Computed values

[GFN1-xTB (tight binding)] GeSi5 in Imm2, at p = 8 GPa (remark: without LO-TO splitting): highest-frequency Γ mode without LO–TO splitting = 504 cm⁻¹